Σ25 (430)[001] symmetric tilt grain boundary in bcc Mo | r²SCAN | shortest molybdenum-molybdenum distance 2.44 Å
(21-32) twin grain boundary in WC-structured MoP | r²SCAN | shortest molybdenum-molybdenum distance 2.64 Å | shortest Mo-P contact 2.36 Å | shortest phosphorus-phosphorus distance 2.57 Å
(413) twin boundary in C11b MoSi2 | r²SCAN | shortest molybdenum-molybdenum distance 2.99 Å | shortest Mo-Si contact 2.46 Å | shortest silicon-silicon distance 2.34 Å
monoclinic MoO2 in P2_1/c, #14 | rev-vdW-DF2 | closest Mo–Mo separation 2.499 Å | nearest Mo–O separation 1.972 Å | closest O–O separation 2.715 Å
Mo8O23 in P2/c, #13 | rev-vdW-DF2 | closest Mo–Mo separation 3.219 Å | nearest Mo–O separation 1.728 Å | closest O–O separation 2.442 Å